Calculated properties

compound, space group, system, theory, remark, defect formation energy [eV]
cubic ordered In0.25Ga0.75Sb, No. 215, "neutral interstitial In (In_i), 32-atom cell, chemical potentials of the pure elements", DFT (PBEsol), doubtful, 1.52
tetragonal LaNiSi, No. 109, "neutral Si on the Ni site (Si_Ni), 30-atom cell, chemical potentials of the pure elements", DFT (PBE), -, -0.31
trigonal ordered ZnS0.5Se0.5, No. 156, "neutral vacancy on the S sublattice (V_S) (site 3 of 3), 36-atom cell, chemical potentials of the pure elements", DFT (PBE), -, 3.56
trigonal GeBi4Te7, No. 164, "neutral interstitial Ge (Ge_i), 36-atom cell, chemical potentials of the pure elements", PET-OMat-S (machine-learned potential), doubtful: it includes the strain energy of another functional's geometry, 1.39